DFT results

Crystal, Space group, Case, Theory, Remark, Calculated band gap [eV], experiment
AsGdMgO, P4/nmm, -, LC-ωPBE, -, 6.0, -
Ba3Bi2O7, I4/mmm, +2% biaxial strain parallel to (001), SCAN+rVV10, -, 0.0, -
In5Ni2Zr, I4/mmm, "biaxially strained by +1.5% in the (001) plane, cell otherwise fixed", vdW-DF2, -, 0.0, -
AgAl2LiSe4, I-4, in the LiAgGa2Se4 lattice, HISS, -, 3.6, -
Lu2O5Se, Aem2, in the Bi2SeO5 lattice, r2SCANh, -, 5.3, -
Cr3O8Zn3, R-3m, magnetic configuration: parallel, MS1, -, 0.0, -
stannite Cu2SiTe4Zn, -, +2.4% biaxial strain parallel to (001), PBEsol, doubtful: the gap is so narrow that the bands may be crossed or inverted, 0.1, "unstrained Cu2SiTe4Zn (stannite, I-42m): band gap = 1.47 eV (300 K, direct)"
ordered Hf0.5Zr0.25Ti0.25O2, Pm, +3% uniaxial deformation along [001], PBEsol, -, 3.5, -
Ge2N3P, P2_1, -, PBEsol, -, 0.7, -
HgSe3Zn2, P1, in the Zn2HgS3 lattice, HSE06, -, 1.4, -
ordered LiMg0.5Cd0.5Sb, P-4m2, -, sX-LDA, -, 1.3, -
AgCoS2, P6_3/mmc, -, HSE06, -, 1.2, -